| crystal | symmetry | case | functional | result |
|---|---|---|---|---|
| Sn2GeSiO8 | Pmmm | In substituting for Sn (site 2 of 2), 1 in 8 | GGA-PBE | lattice constant a 3.037 Å; lattice constant b 6.437 Å; lattice constant c 6.611 Å; mean distance from the doped site to its 6 nearest neighbours 2.137 Å; change in volume per atom 0.762 % |
| MoWO4 | Cm, no. 8 | atomically thin sheet, number of layers: 1 | PBE+D3(BJ) | ionization energy 6.57 eV |
| Nb3HfS8 | P-3m1, no. 164 | - | GGA-PBE | calculated band gap 0.00 eV |
| In5NAs4 (11-20) surface | R3m, no. 160 | 6.3 Å thick layer | r²SCAN | electron affinity 4.42 eV |